First-principles data

ScInGa2O6 [R3] / PBEsol / formation energy from the elements -2.26 eV/atom